[r2SCAN+rVV10] CsTe4Se2 in P1, #1: κL along a at 300 K (BTE, r2SCAN) = 0.28 W/m-K, lattice contribution to the thermal conductivity along b at 300 K (Boltzmann transport, r2SCAN meta-GGA) = 0.20 W/m-K, κL,c(300 K) from DFT (r2SCAN) + phonon BTE = 0.25 W/m-K, phonon mean free path at 50% cumulative lattice thermal conductivity at 300 K (BTE, r2SCAN) = 7.5 nm, isotropic average of the lattice thermal conductivity tensor at 300 K without isotopic disorder (phonon Boltzmann equation, r2SCAN meta-GGA) = 0.24 W/m-K, proportion of heat-carrying phonon scattering due to four-phonon interactions in an r2SCAN BTE calculation at 300 K = 15.0 %
[r2SCAN] Hf2TiO6 in Pbcn, #60: net magnetic moment μ = 0.00 μB per atom
[r2SCAN] Ta3GaN in Pm-3m, #221: net magnetic moment μ = 0.09 μB per atom
[r2SCAN+rVV10] AgCuIn2Te2Se2 in C2, #5: maximum directional lattice thermal conductivity at 300 K from the Boltzmann transport equation with r2SCAN = 2.33 W/m-K
[r2SCAN+rVV10] CuGeAsS in Pca21, #29: static dielectric constant = 14.9
[r2SCAN] ScZr3N4 in Pm-3m, #221: ρ = 6.55 g/cm3, energy relative to competing phases = 2 meV atom⁻¹, atomisation energy per atom = 7.05 eV/atom, N(EF) = 0.28 per eV per atom
[derived from AMSET without the carriers' screening of phonons (r2SCAN's bands fitted to HSE06's, with spin-orbit coupling), and from the phonons' Boltzmann equation (r2SCAN+rVV10)] ordered Hg0.25Cd0.75Se in P-43m, #215: maximum n-type thermoelectric figure of merit at 600 K (κL scaled from 300 K) = 0.311
[PBEsol] Mo3Si4 in I4/mmm, #139: line resistivity at 8 nm linewidth and 300 K (square cross-section) = 73.1 μΩ cm